MACE-MPA-0 (machine-learned potential) gives Ba2TaRuO6 [P4/mmm] (-2% uniaxial strain along [100]) a mean atomic volume of 13.9 Å3/atom.
PBE+D3(BJ) predicts that ordered W0.75Mo0.25S2 [Imm2, orthorhombic] (biaxial ε∥ = +1%, (010) plane) has a mean atomic volume of 17.7 Å3/atom.
DFT-r2SCAN predicts that ordered Sn0.25Ge0.75 [P6_3mc, hexagonal] (biaxial ε∥ = -1%, (0001) plane) has an energy relative to the unstrained structure of 2.283 meV/atom and an average in-plane stress (σxx + σyy)/2 (tensile > 0) of -1.495 GPa.
DFT-PBEsol predicts that SnGe3O8 [Immm] has a mean atomic volume of 10.1 Å3/atom.
DFT-r2SCAN gives AlBAs2 [R3m] (on the lattice of GaBAs2) a calculated direct band gap of 0.883 eV.
DFT-PBE gives SnSi3CGe3 [Cm, monoclinic] (biaxial ε∥ = -1.5%, (001) plane) a longest Ge bond length in the first coordination shell of 2.655 angstrom and an out-of-plane strain normal to (001) of 1.197 %.
DFT-PBE predicts that Hf2ZrTiO8 [C222, orthorhombic] (biaxial ε∥ = +4.5%, (001) plane) has a calculated direct band gap of 3.055 eV.
DFT-PBEsol gives InAlPSb [R3m] a mean atomic volume of 27.2 Å3/atom.
PET-MAD-S 1.6 (machine-learned potential) gives CuAu-ordered Al0.5Ga0.5N an enthalpy of formation of -1.16 eV per atom.
DFT-r2SCAN predicts that NaAuBr2 [R-3m, rhombohedral] has an electron effective mass m* of 0.27 m₀.
PET-OMAD-S (machine-learned potential) predicts that low cristobalite (SiO2) has a frequency of the lowest Γ-point optical mode (negative values denote imaginary frequencies) of 38.58 1/cm.
MACE-MPA-0 (machine-learned potential) gives B2NP [R3m, rhombohedral] a compression modulus of 218 GPa.
PBE+D3(BJ) predicts that AlB3As4 [Pmm2, orthorhombic] (P = 1.5 GPa) has a frequency of the lowest Γ-point optical mode (negative values denote imaginary frequencies) of -225.3 1/cm.
MACE-MPA-0 (machine-learned potential) gives Ba2ZrTiO6 [Amm2] a mean atomic volume of 14.6 Å3/atom.
DFT-PBE predicts that TiWO5 [Amm2, orthorhombic] (remark: doubtful: it includes the strain energy of another functional's geometry) has an enthalpy of formation of -2.40 eV per atom.
SevenNet-0 (machine-learned potential) gives CSiGe [Cm, monoclinic] (remark: doubtful: it relaxed to a cell whose proportions differ from the given one's by over 8%) an enthalpy of formation of 0.37 eV per atom.